Simulation summary

According to GGA-PBE, CNNb2 [P4/mmm, no. 123] has a Debye temperature derived from elastic moduli of 700.8 K. At the r2SCAN meta-GGA level, ordered Sn0.125Si0.875 [Pm, no. 6] shows a Debye temperature derived from elastic moduli of 523.7 K. According to GGA-PBE, ordered In0.5Ga0.5P [P3m1, no. 156] has a Debye temperature derived from elastic moduli of 340.7 K. According to SevenNet-l3i5+D3(BJ) (machine-learned potential), HfS2 [Pa-3, no. 205] has a Debye temperature derived from elastic moduli of 289.0 K. According to r2SCAN meta-GGA, Ag2Ga2TeSe3 [Fmm2] has a Debye temperature derived from elastic moduli of 197.5 K. According to rev-vdW-DF2, ordered Sn0.5Ge0.5S0.5Te0.5 [R3m, no. 160] has a Debye temperature derived from elastic moduli of 233.5 K. According to GGA-PBE, F3Mo2P3 [Cmmm, no. 65] has a Debye temperature derived from elastic moduli of 415.9 K. According to GGA-PBE, ordered Mg0.5Zn0.5Sn2O5 [Amm2, no. 38] has a Debye temperature derived from elastic moduli of 438.5 K.